Simulation summary

We ran r2SCAN+rVV10 on C20H10Cl2N2O2 [P-1] and found that its m*_h (8° off [1−11]) is 16 m0, its effective mass of holes at 29° to the bc-plane normal is 30 m0 and its m*_h (23° off [1−10]) is 48 m0.
When AgCl3Ge [R3c, No. 161] is calculated with r2SCAN+rVV10, the basal-plane hole effective mass is 1.5 m0 and the c-axis hole effective mass is 1.2 m0.